DFT results

Task: estimate the r²SCAN shifted to the HSE06 gap result for fluor-topaz (Al2SiO4F2).
Answer: photon energy at which the direct absorption coefficient reaches 1 μm⁻¹ 9.03 eV, calculated absorption threshold measured from the band-gap energy 0.94 eV, photon energy at which the direct absorption coefficient reaches 10 μm⁻¹ 9.57 eV, 589 nm absorption coefficient due to k-conserving transitions 0.00 per μm and ideal solar cell efficiency for a 0.5 μm thick absorber with direct absorption only 0.0 %

Task: estimate the r²SCAN result for orthorhombic Zn5Pd in Cmmm.
Answer: width of the hyperbolic frequency range 0.00 eV and mean interband ε″ (800–2500 nm) 19

Q: What does r²SCAN give for orthorhombic BiAu5Sr6 in Cmmm?
A: The width of the hyperbolic frequency range is 0.00 eV and the mean interband ε″ (800–2500 nm) is 21.

Q: What does r²SCAN give for Co3NiPt4 in I4/mmm?
A: The net spin moment is 1.09 Bohr magnetons per atom.

Q: What does r²SCAN give for tetragonal CdLaSbO in P4/nmm?
A: The average Bader volume per La atom is 21.0 Å^3, the average Bader volume per Cd atom is 21.1 Å^3, the average Bader volume per Sb atom is 36.3 Å^3 and the average Bader volume per O atom is 14.2 Å^3.

Task: estimate the r²SCAN+rVV10 result for monoclinic GaPbCl3 in C2/m.
Answer: hole effective mass at 25° from the c* axis 1.6 m_e, hole effective mass mh* at 5° to the [10−1] axis 4.4 m_e and b-axis hole mass mh,b 6.2 m_e

Q: What does r²SCAN+rVV10 give for tetragonal tungsten dioxydiiodide in P4/mmm?
A: The 5d orbital population per W atom (occupied states) is 3.5, the normalized first moment of the occupied W 5d projected density of states about EF is -4.92 eV, the 2p orbital population per O atom (occupied states) is 4.8, the normalized first moment of the occupied O 2p projected density of states about EF is -4.91 eV, the 5p orbital population per I atom (occupied states) is 5.1 and the normalized first moment of the occupied I 5p projected density of states about EF is -2.11 eV.

Task: estimate the r²SCAN result for tetragonal Rh4MnLa2Sb3 in P-4m2.
Answer: atomic volume 21.0 Å3/atom

Q: What does r²SCAN+rVV10 give for monoclinic PaAc2Cs2S6 in C2/m?
A: The DOS effective mass md* of the conduction band is 2.2 m_e, the effective density of states for electrons at T = 300 K is 8.3e+19 cm^-3, the spacing of the two lowest conduction bands in the spin channel of the CBM is 0.00 eV, the separation between Ec↑ and Ec↓ is 0.08 eV, the effective hole mass for density of states calculations is 11 m_e and the valence-band effective DOS at 300 K is 9.5e+20 cm^-3.

Q: What does r²SCAN give for cubic PbRbFr2F6 in Fm-3m?
A: The effective mass of electrons is 8.90 m_e.

Q: What does r²SCAN give for hexagonal Hg4Na6Rb in P-6m2?
A: The EFG Vzz (Rb) is 0.63 ×10²¹ V/m², the Rb quadrupolar asymmetry parameter ηQ is 0.00, the magnitude of CQ(Rb) is 2.04 MHz and the frequency of the uppermost Rb NQR line is 1.02 MHz.

Task: estimate the r²SCAN+rVV10 result for rhombohedral Y8CAs3Te3 in R-3m.
Answer: mean interband ε″ (800–2500 nm) 5.9